Within r2SCAN+rVV10, a surface N atom (bonded to 4 Al; 0.1 Å below the adsorbate-free surface's top heavy atom) beside reacted F2 (split into 2 × F (on Al)) on clean AlN(10-10) surface (coverage 1.08 per nm²) (remark: other products may be lower) is found to have a d_min(N–Al) of 1.87 Å and a N-Al bond length (max) of 1.89 Å.